Calculated properties

With optB88-vdW//rev-vdW-DF2, we obtain for the reaction MoHCp(CO)3* → MoH(cyclo[CCHCHCHCH])(CO)3* + H* on Mo(110) precovered with 11.4 H per nm² (1.75 nm² cell) (remark: the same calculation in rev-vdW-DF2 missed its lab check on clean surfaces' barriers; it may split as it lands; the barrier may be far too high, as the path may not begin at the reactant's lowest pose) an activation barrier from the adsorbed reactant of 1.87 eV.

With HSE06, we obtain for interstitial oxygen near the interface between amorphous HfO₂ and the underlying amorphous InGaZnO₄ (6.1 Å into the amorphous InGaZnO4 from interface 1, bonded to 1 In + 1 O + 1 Zn at charge 0, bonded to 3 Ga + 1 In at charge -2) (remark: one site in one model; a metastable level; this method missed its lab check; includes rebonding) a vertical level above valence band of amorphous InGaZnO4 (charge -1 to -2) of 3.33 eV, a relaxation energy after the vertical transition (charge -1 to -2) of 2.27 eV and a mass-weighted displacement ΔQ between the charge states (-1/-2) of 9.4 amu^½ Å.